First-principles data

Formula; Space group; Functional; Remark; Result
Li8Rh4Al3Ga; #215; LAK; doubtful; extinction coefficient at 589 nm 3.725
ZnCd7SeTe7; Pmm2; M08-SO; doubtful; "extinction coefficient at 589 nm 0.000; extinction coefficient at 193 nm 2.495"